Computed values

r2SCAN+rVV10 on r2SCAN geometries predicts that one impact of a neutral 5 eV Cl atom on β-Si3N4(0001) (clean, reconstructed surface) (at normal incidence, lateral offsets 1.78 Å from N (0.8 Å down from the top) and 0.46 Å from Si (1.9 Å down from the top), surface at 0 K, at F_max on the projectile) (remark: not checked against measurements; one trajectory, not a mean) has a potential energy referenced to the undisturbed surface and a distant projectile of 2.73 eV.